DFT results

In2IrLi (space group Fm-3m) by r2SCAN (remark: not checked against measurements) -> share of the projected density of states at the Fermi level (In p orbitals) 49 %, share of the projected density of states at the Fermi level (In d orbitals) 1 %
4H-SiC, H interstitial defect (H(i)), 4H polytype, charge -1, atom: C with 4 Si at 1.86 to 1.90 Å, 2.2 Å from the defect by PBEsol ΔSCF on r²SCAN geometries (remark: such values missed their lab check) -> core-level C 1s binding-energy shift (relative to the same site in the perfect crystal) -0.57 eV, core-level C 1s binding-energy shift (relative to the mean over C's sites in the perfect crystal) -0.54 eV
amorphous InGaZnO4 generated with a cooling rate of 3 K/ps, O atom (bonded to 1 In and 2 Ga; 3.81 Å from the defect) at interstitial H (charge -1; as a hydroxyl; nearest metals Ga at 2.3 Å, Ga at 2.5 Å, In at 2.7 Å, In at 2.9 Å and Ga at 2.9 Å) by LAK on r²SCAN geometries (remark: such values missed their lab check; a learned potential made the glass; it may ionize in a larger cell; metals trap two of the electrons, and in HSE06 such forms are almost never as stable as charge +1; includes a lasting rearrangement of the glass) -> quadrupole coupling C_Q of ¹⁷O 5.39 MHz
beta-Si3N4 (space group P63/m), N on Si's site, charge 0, C1 symmetry, local vibrational mode: the highest of 3 found about its light atoms, mostly of atoms other than the defect's N, in a phonon gap by r2SCAN (remark: further local modes may be missing) -> share of the mode's kinetic energy (on an N 1.46 Å from the defect's N, the higher in share of 2 such) 0.13, share of the mode's kinetic energy (on an N 1.46 Å from the defect's N, the lower in share of 2 such) 0.13, share of the mode's kinetic energy (on an N 1.44 Å from the defect's N) 0.10, share of the mode's kinetic energy (on a nearby N, the higher in share of 2 such) 0.07, share of the mode's kinetic energy (on a nearby N, the lower in share of 2 such) 0.05, share of the mode's kinetic energy (on a nearby Si) 0.03
clean Cu(111), O atom (in Cl3MoO; bonded to Mo) of the adsorbed product of the step MoOCl4 → MoOCl3* + Cl*, coverage 1.14 per nm² by r²SCAN+rVV10 (remark: may be in another magnetic state; the product may have lower forms) -> bond length O-Mo 1.66 Å, height above the adsorbate-free surface's top heavy atom 3.2 Å
Si(100)-(2×1) with mixed OH/H termination, one OH and one H on every dimer, all OH on a common side of the row, etch step (*Si)2(*SiH)Si(OH) + HF(g) + H2O(g) → (*Si)2(*SiH)SiF + H2O(g) + H2O(g) (HF replacing OH, with H2O as the proton's relay), 1.18 nm² cell by transition-state theory on HSE06-D3(BJ)//r²SCAN+rVV10 (remark: r2SCAN+rVV10 missed its lab check on barriers; a higher saddle may lie on the way; the products lie above the transition state) -> log10 of the rate constant of crossing the barrier in s⁻¹ (from the adsorbed state, 25 °C) -2.3, log10 of the rate constant of crossing the barrier in s⁻¹ (from the adsorbed state, 250 °C) 3.6, log10 of the rate constant of crossing the barrier in s⁻¹ (from the adsorbed state, 600 °C) 6.6
Ag_Sn in free-standing monolayer 1T-SnS2 by r²SCAN+rVV10 (remark: a lower bound, as the guest's own compounds aren't counted; not checked against measurements) -> formation energy when neutral (Sn-rich, with Ag from fcc Ag) 2.96 eV, formation energy when neutral (S-rich, with Ag from fcc Ag) 1.58 eV
Si0.5Ge0.5(100)-2×1 with 1 ML of H (one on every dimer atom), surface Si atom (bonded to Si and 2 Ge, and to O of the adsorbate; level with the adsorbate-free surface's top heavy atom) beside reacted tBuCOOH (turned into C5H11O2 (with H from the slab, on Si)), coverage 0.82 per nm² by HSE06 ΔSCF on r²SCAN+rVV10 geometries (remark: one random arrangement of the alloy; other products may be lower) -> core-level Si 2p3/2 binding energy (from the vacuum level of the adsorbate-free surface, calibrated to one measured line) 104.86 eV, core-level Si 2p3/2 binding-energy shift (relative to the substrate's own line) 0.86 eV
one Zn atom on free-standing pristine monolayer 1T-SnS2 by rev-vdW-DF2 on r²SCAN+rVV10 geometries (remark: not checked against measurements; may not be converged) -> barrier to pass through the sheet from where it lands 3.20 eV
amorphous Y2Si2O7, reaction Y-O + H2O → Y-OH + H-O of one molecule with one Y-O bond, at one 2.32 Å bond picked for a low transition state, with the attacked Y bonded to 8 O, and the leaving O to 1 Si and 2 Y at angles of 100° and 163° to the bond, at the transition state by r²SCAN+rVV10 (remark: a learned potential made the glass; other bonds change too; the attacked bond doesn't fully break) -> imaginary wavenumber with the rest of the glass held still 345 cm-1, distance from the attacked Y to the leaving O 2.50 Å, distance from the attacked Y to the molecule's O 2.36 Å, distance from the molecule's O to the transferred H 1.22 Å, distance from the leaving O to the transferred H 1.21 Å
reaction Rh(EtCp)(cod)* → Rh(EtCp)* + cod* on Rh(111), cod: 1,5-cyclooctadiene by RPBE//rev-vdW-DF2 (remark: DFT didn't follow the whole path; the reactant is unbound in this method, so this means little) -> activation barrier from the adsorbed reactant 1.86 eV
α-cristobalite SiO2(101) with 4.9 single silanols per nm², Ti atom (in Cl3H2HfO3Ti; bonded to 2 O and 3 Cl) of the adsorbed product of the step Hf-O-H* + TiCl4 → Hf-O-TiCl3* + HCl (earlier: HfCl4 binds at O-H and loses Cl as HCl, then H2O replaces the grafted group's Cl with OH, releasing HCl (three times)), coverage 0.61 per nm² by PBEsol ΔSCF on r²SCAN+rVV10 geometries (remark: not checked against measurements; the product may have lower forms; less sure for a transition metal in a compound) -> core-level Ti 2p3/2 binding-energy shift (relative to Ti bonded to 4 Cl in gaseous TiCl4) -1.05 eV
H⁺ release from [HfCl(OH)(H2O)6]²⁺ yielding [HfCl(OH)2(H2O)4]⁺ + H2O in water by ωB97M-V/SMD//B3LYP-D4 with 12 explicit outer waters (remark: this method missed its lab check; the method's mean absolute error on like measurements is 1.6 log units) -> pKa at 25 °C 1.4, standard Gibbs energy of reaction at 25 °C 7.9 kJ/mol
Al2MgO4 spinel, substitutional Cr on the Mg site (Cr(Mg)) by HSE06 (remark: less sure for a partly filled d or f shell; the host's gap may be too narrow; this method missed its lab check) -> transition level above valence band (+2/+1) 2.29 eV, transition level below conduction band (+2/+1) 4.90 eV, transition level above valence band (+1/0) 3.71 eV, transition level below conduction band (+1/0) 3.48 eV, transition level above valence band (0/-1) 6.15 eV, transition level below conduction band (0/-1) 1.03 eV
gas-phase oxidative addition Ru(PhEt) + NH3 → RuH(PhEt)(NH2), PhEt: ethylbenzene by ωB97X-D3(BJ) (ωB97X-V for some structures) -> reaction entropy at 298 K and 1 bar -165.6 J/(mol K), zero-point contribution to the reaction enthalpy 6.6 kJ/mol
Al,Nb-codoped polar orthorhombic Hf0.5Zr0.5O2 (Pca2₁) with 12.5% Al and 12.5% Nb on the cation sites, stress-free, one quasi-random Hf12Zr12Al4Nb4O64 cell, single domain, axis 1 the long one and 3 along the polarization as counted from fluorite by LDA (remark: not checked against measurements) -> elastic constant C44 69 GPa, elastic constant C55 65 GPa, elastic constant C66 107 GPa